Simulation summary

## Sc5In4Tl intermetallic [P4/mmm]
PET-OMAD-S (machine-learned potential) results
Hill-averaged shear modulus G_H: 35.89 GPa
E_Hill: 91.80 GPa
C11: 107.1 GPa
C12: 38.27 GPa
C13: 59.47 GPa
C33: 94.88 GPa

## Ta3VRh2 intermetallic [Fmm2]
PET-OMat-S (machine-learned potential) results
Hill-averaged shear modulus G_H: 45.23 GPa
E_Hill: 126.5 GPa
ν_H: 0.398
longitudinal acoustic velocity (polycrystalline average): 4.484 km/s
polycrystalline transverse sound velocity: 1.845 km/s
Θ_D (elastic): 243.4 K

## CaFO [C2/m]
PBEsol+D3(BJ)-ATM results
Hill-averaged shear modulus G_H: 44.92 GPa
E_Hill: 116.7 GPa
ν_H: 0.299
longitudinal acoustic velocity (polycrystalline average): 6.904 km/s
polycrystalline transverse sound velocity: 3.695 km/s

## RbCuCoTe2 [I-4m2]
MACE-MPA-0 (machine-learned potential) results
Hill-averaged shear modulus G_H: 12.57 GPa
E_Hill: 31.54 GPa
C11: 49.40 GPa
C12: 6.64 GPa
C13: 14.20 GPa
C33: 27.53 GPa

## In2CS [P-4m2]
PET-OMat-S (machine-learned potential) results
Hill-averaged shear modulus G_H: 39.35 GPa
E_Hill: 100.2 GPa
C11: 145.7 GPa
C12: 21.40 GPa
C13: 51.59 GPa
C33: 120.1 GPa

## MgCdCu3Sn [P63mc]
PET-OMAD-S (machine-learned potential) results
Hill-averaged shear modulus G_H: 30.24 GPa
E_Hill: 81.96 GPa
C11: 139.3 GPa
C12: 66.85 GPa
C13: 69.49 GPa
C33: 160.4 GPa

## S4Sn3Te4Zr [C2]
MACE-MPA-0 (machine-learned potential) results
Hill-averaged shear modulus G_H: 12.94 GPa
E_Hill: 33.07 GPa
ν_H: 0.278
longitudinal acoustic velocity (polycrystalline average): 2.873 km/s
polycrystalline transverse sound velocity: 1.593 km/s
Θ_D (elastic): 171.1 K

## Zr2Hf2Ge3 [C2/m]
PET-OMAD-S (machine-learned potential) results
Hill-averaged shear modulus G_H: 42.02 GPa
E_Hill: 109.7 GPa
ν_H: 0.306
longitudinal acoustic velocity (polycrystalline average): 4.181 km/s
polycrystalline transverse sound velocity: 2.212 km/s
Θ_D (elastic): 267.1 K

## manganese vanadium boride MnV2B4 [Immm]
MACE-MPA-0 (machine-learned potential) results
Hill-averaged shear modulus G_H: 177.1 GPa
E_Hill: 433.8 GPa
ν_H: 0.225
longitudinal acoustic velocity (polycrystalline average): 9.405 km/s
polycrystalline transverse sound velocity: 5.605 km/s
Θ_D (elastic): 908.0 K

## SrLiAs [P63/mmc]
DFT (PBEsol) results
Hill-averaged shear modulus G_H: 35.68 GPa
E_Hill: 83.82 GPa
C11: 99.67 GPa
C12: 18.17 GPa
C13: 23.04 GPa

## FH5Rb2Sn [I4mm]
AM05 results
Hill-averaged shear modulus G_H: 6.63 GPa
E_Hill: 17.16 GPa
C11: 25.28 GPa
C12: 11.57 GPa
C13: 8.22 GPa

## As2In5NSb2 [R3m]
MACE-MPA-0 (machine-learned potential) results
Hill-averaged shear modulus G_H: 12.32 GPa
E_Hill: 34.07 GPa
C11: 65.06 GPa
C12: 45.49 GPa
C13: 33.05 GPa
C33: 84.65 GPa

## CoPt4 intermetallic [I4/mmm]
EAM (force field) results
Hill-averaged shear modulus G_H: 69.31 GPa
E_Hill: 191.4 GPa
C11: 382.4 GPa
C12: 207.1 GPa
C13: 234.8 GPa
C33: 297.1 GPa

## FePtPdNi5 intermetallic [P4/mmm]
PET-OMat-S (machine-learned potential) results
Hill-averaged shear modulus G_H: 83.28 GPa
E_Hill: 218.2 GPa
C11: 273.0 GPa
C12: 151.0 GPa
C13: 158.9 GPa
C33: 239.7 GPa

## CoPt2In3 intermetallic [P-3m1]
DFT (r2SCAN) results
remark: doubtful: the cell is unstable against strain in DFT
Hill-averaged shear modulus G_H: 25.25 GPa
E_Hill: 71.06 GPa
C11: 188.1 GPa
C12: 122.3 GPa
C13: 91.66 GPa
C33: 170.3 GPa

## Ag2PtF6 [P-3m1]
PET-MAD-S 1.6 (machine-learned potential) results
remark: doubtful: the cell is unstable against strain in DFT
Hill-averaged shear modulus G_H: 12.23 GPa
E_Hill: 34.37 GPa
C11: 97.75 GPa
C12: 52.13 GPa
C13: 46.00 GPa
C33: 71.04 GPa

## SSe5Sn5 [Cm]
PET-OMAD-S (machine-learned potential) results
Hill-averaged shear modulus G_H: 15.37 GPa
E_Hill: 40.73 GPa
ν_H: 0.325
longitudinal acoustic velocity (polycrystalline average): 3.173 km/s
polycrystalline transverse sound velocity: 1.616 km/s
Θ_D (elastic): 181.6 K

## cesium hexabromoplatinate [Fm-3m], using the Cs2NpBr6 cell parameters
DFT (PBEsol) results
Hill-averaged shear modulus G_H: 3.97 GPa
E_Hill: 9.47 GPa
C11: 9.98 GPa
C12: 2.73 GPa
C44: 4.21 GPa

## V8CrW intermetallic [C2/m]
MACE-MPA-0 (machine-learned potential) results
Hill-averaged shear modulus G_H: 51.40 GPa
E_Hill: 142.9 GPa
ν_H: 0.390
longitudinal acoustic velocity (polycrystalline average): 5.984 km/s
polycrystalline transverse sound velocity: 2.543 km/s
Θ_D (elastic): 360.0 K

## O3SSn [P2_1/m]
DFT-LDA results
remark: doubtful: the cell is unstable against strain in DFT
Hill-averaged shear modulus G_H: 26.17 GPa
E_Hill: 70.28 GPa
ν_H: 0.343
longitudinal acoustic velocity (polycrystalline average): 4.704 km/s
polycrystalline transverse sound velocity: 2.300 km/s
Θ_D (elastic): 324.3 K

## iron nickel germanide Fe2Ni3Ge [P-3m1]
SevenNet-l3i5 (machine-learned potential) results
Hill-averaged shear modulus G_H: 30.42 GPa
E_Hill: 85.81 GPa
C11: 264.1 GPa
C12: 148.0 GPa
C13: 80.92 GPa
C33: 291.6 GPa

## Ni2AgCu2Al5 intermetallic [C2/m]
EAM (force field) results
remark: doubtful: it relaxed to a cell whose proportions differ from the given one's by over 8%
Hill-averaged shear modulus G_H: 10.89 GPa
E_Hill: 31.34 GPa
ν_H: 0.439
longitudinal acoustic velocity (polycrystalline average): 4.439 km/s
polycrystalline transverse sound velocity: 1.464 km/s
Θ_D (elastic): 197.1 K

## strontium sodium gold oxide Sr2NaAuO4 [P4/mmm]
DFT (PBEsol) results
Hill-averaged shear modulus G_H: 49.73 GPa
E_Hill: 126.4 GPa
ν_H: 0.271
longitudinal acoustic velocity (polycrystalline average): 4.925 km/s
polycrystalline transverse sound velocity: 2.759 km/s

## Mo2RuCo intermetallic [P4/mmm]
MACE-MPA-0 (machine-learned potential) results
Hill-averaged shear modulus G_H: 102.0 GPa
E_Hill: 271.5 GPa
C11: 359.6 GPa
C12: 231.0 GPa
C13: 206.0 GPa
C33: 394.2 GPa